Computed values

r2SCAN+U run on Cs4Ni3F10 (Cmce) finished: B0 = 40 GPa
DFT-r2SCAN run on tetragonal Zr5RhCu4 intermetallic (P4/mmm) finished: B0 = 133 GPa